## a Ge dangling bond (backed by two Si and one Ge) near the interface of SiO2 on relaxed Si0.5Ge0.5(001), 0.5 Å into the Si0.5Ge0.5 from interface 2, total charge 0, reaction: Ge• + H2O → Ge-OH + H
r2SCAN+rVV10 results
remark: one path at one site in one model; the released atom ends up bonded, not free; not checked against measurements
E<sub>IS</sub> − E(DB⁰) − E(H<sub>2</sub>O, gas): -0.40 eV
apparent reaction barrier measured from the isolated neutral dangling bond and gaseous H<sub>2</sub>O: 0.78 eV
energy of the final state with respect to the neutral dangling bond plus free H<sub>2</sub>O: -0.07 eV